First-principles data

At the r2SCAN level, an O atom (bonded to 3 In and 1 Ga; 3.91 Å from the defect) at interstitial H (charge +1; as a hydroxyl; nearest metals Zn at 2.5 Å, Ga at 2.7 Å, In at 2.8 Å, Zn at 2.9 Å and Zn at 3.0 Å) in low-density a-InGaZnO4 (ρ = 5.53 g/cm³) (remark: not checked against measurements; a learned potential made the glass; without the cell's charged background, about 0.2 eV higher per unit of positive charge; with the core hole its sign may differ) shows an initial-state chemical shift of the O 1s binding energy from its mean in the defect-free film of 0.64 eV and an initial-state oxygen 1s core-electron binding energy minus that of the same atom without the defect of 0.08 eV.